[RPBE] monoclinic ordered Hf1.5Zr0.5N (Pm), slab: large (remark: +1.66 eV and +0.99 eV on other faces): RPBE adsorption energy of H relative to that of N = 2.151 eV
[RPBE] Ti6GaC4 (Cmcm) (remark: +0.84 eV on another face): RPBE adsorption energy of H relative to that of N = 1.114 eV